DFT results

Within DFT-r2SCAN, a (110) slab of tetragonal Y$_4$HfN$_5$ (I4/m) (t$_{film}$ = 5.3 Å) is found to have a work function Φ of 2.35 eV. A (100) slab of tetragonal CaAu$_2$GaAl (P4/nmm) (t$_{film}$ = 6.5 Å) was studied in r2SCAN+SOC, where its work function Φ equals 3.95 eV.